Compound; Space group; System; Functional; Remark; Result
clean Ir(111); -; ordered monolayer of the sulfonic acid C4H10O3S (R-SO3H → RSO3* + ½ H2, R = butyl), 5.24 molecules per nm², 1 per cell; r²SCAN+rVV10 on rev-vdW-DF2 geometries; "this kind of calculation missed its lab check; such changes were mostly too negative"; change in work function on coating -3.64 eV
HfO2; Pca21; Si on Hf's site next to a vacancy of O, charge +1, spin 1/2, on the O site with 4 Hf at a mean 2.18 Å, about C1 symmetry, nucleus: O with 4 Hf at 2.12 to 2.23 Å, 2.21 Å from the atom with the most spin; PBEsol on HSE06 geometries; the electron may be partly the host's own; "isotropic ¹⁷O hyperfine coupling a -10.6 MHz; axial ¹⁷O hyperfine coupling b (A∥ = a + 2b) -3.48 MHz; quadrupole coupling eQVzz/h of ¹⁷O -1.26 MHz; net spin on the atom (in its Voronoi cell) 0.057 electrons"
one Si atom on a free-standing hexagonal BN monolayer with two adjacent atoms missing; -; at its deepest site; r²SCAN+rVV10; bonds of the sheet break open; net spin moment 0.00 μB
aluminium nitride; -; S(N)–C(N) center, charge +1, Cs symmetry, local vibrational mode: the only one, in a phonon gap; RPBE at r²SCAN's lattice; its lab check passed, but had no case like this; harmonic wavenumber 591 cm-1
HfZrO4; Pc; Ga on Hf's site next to Ta on Hf's site, polar orthorhombic phase, Hf and Zr in alternate (001) planes, charge -1, spin 1/2, about C1 symmetry, nucleus: Ta with 7 O at 1.98 to 2.33 Å, part of the defect and with the most spin; DD-PBE0 on HSE06 geometries; "transition-metal guests' couplings missed their lab check; the orbital term is left out, and may be large; the isotropic part lacks core polarization"; axial ¹⁸¹Ta hyperfine coupling b (A∥ = a + 2b) -75.7 MHz
Nb surface vacancy on Nb/Si-terminated C40-NbSi2(11-20); -; ideal cut, lowest-energy termination; PBEsol; "not checked against measurements; this ideal face wouldn't be stable in equilibrium"; effective formation energy (against the bulk, stoichiometric crystal at 300 °C) 0.38 eV
amorphous multicomponent oxide with In, Ga and Zn cations in a mole ratio of 1:2:1; -; "O atom (neighbours Ga at 1.83 Å (which has 4 O), Ga at 1.85 Å (5 O), Zn at 1.97 Å (4 O), Ga at 2.31 Å (4 O); 3.03 Å from the defect) at an O vacancy (charge 0; the missing O was bonded to 1 In and 2 Ga; nearest metals Ga at 1.5 Å, Ga at 1.6 Å, In at 2.3 Å, Zn at 2.9 Å and Zn at 2.9 Å)"; r²SCAN with half a core hole; "such values missed their lab check; a learned potential made the glass"; "shift of the onset of the O K-edge absorption (relative to the same atom without the defect) -0.43 eV; shift of the centroid of the O K-edge absorption (relative to the same atom without the defect) 0.02 eV"
the reaction SiH3CH3* → SiH2CH3* + H* on Si-terminated CoSi2(111) precovered with 2.7 Me-amd per nm²; -; 1.49 nm² cell, Me-amd: N,N'-dimethylacetamidinate; harmonic transition-state theory on rev-vdW-DF2; "this method missed its lab check on clean surfaces' barriers; an adsorbed state may be short-lived; the layer rearranges into a lower form than its reference; the layer has a lower arrangement that the search missed; counts from the reactant's rearranged layer; the top may be too high, as its layer is in a higher form than the reactant's"; log10 of the backward rate constant in s⁻¹ (300 °C, per site at unit coverages) -1.7